* a-InGaZnO4 model prepared by cooling at 3 K/ps, O atom (of a hydroxyl; neighbours Zn at 1.94 Å (which has 4 O), In at 2.11 Å (5 O); H at 0.990 Å; 0.99 Å from the defect) at interstitial H (charge +1; as a hydroxyl; nearest metals Zn at 2.5 Å, In at 2.6 Å, Ga at 2.9 Å, Zn at 2.9 Å and Zn at 3.1 Å): LAK with a full core hole on r2SCAN geometries (remark: such values missed their lab check; a learned potential made the glass; includes a lasting rearrangement of the glass) shift of the onset of the O K-edge absorption (relative to the same atom without the defect) 1.64 eV, shift of the centroid of the O K-edge absorption (relative to the same atom without the defect) 0.96 eV
* amorphous In-Ga-Zn-O (In:Ga:Zn = 3:1:1), O atom (of a hydroxyl; neighbours Zn at 1.97 Å (which has 4 O), In at 2.20 Å (6 O); H at 0.988 Å; 0.99 Å from the defect) at interstitial H (charge +1; as a hydroxyl; nearest metals Zn at 2.4 Å, In at 2.6 Å, Ga at 2.7 Å, In at 3.1 Å and In at 3.1 Å): r2SCAN with half a core hole (remark: such values missed their lab check; a learned potential made the glass) shift of the onset of the O K-edge absorption (relative to the same atom without the defect) 1.08 eV, shift of the centroid of the O K-edge absorption (relative to the same atom without the defect) 1.20 eV
* amorphous In-Ga-Zn-O (In:Ga:Zn = 1:3:2), O atom (neighbours Ga at 1.85 Å (which has 4 O), Ga at 1.85 Å (4 O), Zn at 1.89 Å (3 O); 2.84 Å from the defect) at an O vacancy (charge 0; the missing O was bonded to 2 Ga and 1 Zn; nearest metals Ga at 1.5 Å, Ga at 1.8 Å, Zn at 2.7 Å, Ga at 3.4 Å and Zn at 3.5 Å): r2SCAN with a full core hole (remark: such values missed their lab check; a learned potential made the glass) shift of the onset of the O K-edge absorption (relative to the same atom without the defect) 0.40 eV, shift of the centroid of the O K-edge absorption (relative to the same atom without the defect) 0.12 eV
* non-crystalline Ga2O3, O atom (of a hydroxyl; neighbours Ga at 2.00 Å (which has 6 O), Ga at 2.00 Å (5 O), Ga at 2.32 Å (5 O); H at 1.006 Å; 1.01 Å from the defect) at interstitial H (charge +1; as a hydroxyl; nearest metals Ga at 2.4 Å, Ga at 2.5 Å, Ga at 2.6 Å, Ga at 2.6 Å and Ga at 2.7 Å): r2SCAN with half a core hole (remark: such values missed their lab check; a learned potential made the glass) shift of the onset of the O K-edge absorption (relative to the same atom without the defect) 0.85 eV, shift of the centroid of the O K-edge absorption (relative to the same atom without the defect) 0.82 eV